Calculations on a bilayer of α-In2Se3-type In2S3 (fourfold side up) on α-In2Se3-type In2S3 (fourfold side down) sliding from AbBcA BaCcB to AbBcA CbAaC stacking (at +2% biaxial strain, sites lettered from the bottom, anions in capitals) with optB86b-vdW (remark: not checked against measurements; this method probably binds layers somewhat too strongly) yield an interlayer binding energy of 20.03 meV/Å².
With r2SCAN+rVV10, we obtain for 1L-ZrS₂ on polar 1L-CuBiP₂S₆ (√3×√3 on 1×1 cells, rotated by 30°, the polar layer strained to fit, the polar layer's dipole towards ZrS2, which lies on its side with the Cu) (remark: not checked against measurements) an interlayer binding energy of 17.15 meV/Å², an interlayer spacing between the facing atomic planes of 3.050 Å, an electrostatic potential step (vacuum above minus below) of 0.301 V and an electron transfer from the polar layer to ZrS2 of 0.98 ×10¹² cm⁻².
With rev-vdW-DF2, we obtain for a bilayer of GaSe-type In2SeTe (Te-In-In-Se from the bottom) on GaSe-type In2SeTe (Se-In-In-Te from the bottom) sliding from AbbA BaaB to AbbA CbbC stacking (sites lettered from the bottom, anions in capitals) (remark: not checked against measurements; sensitive to the choice of valence shells) an interlayer binding energy (in AbbA BaaB stacking) of 16.26 meV/Å², a sliding barrier (out of AbbA BaaB stacking) of 23.05 meV per unit cell, a sliding barrier per area (out of AbbA BaaB stacking) of 1.521 meV/Å², a sliding barrier (out of AbbA CbbC stacking) of 20.15 meV per unit cell and a peak interlayer shear stress (out of AbbA BaaB stacking) of 297 MPa.
With rev-vdW-DF2, we obtain for a 5-layer stack of MoS2 in AbA BcB AbA BaB CbC stacking (sites lettered from the bottom, anions in capitals) (remark: not checked against measurements; this method probably binds layers somewhat too strongly) an interlayer binding energy (per interface) of 22.69 meV/Å².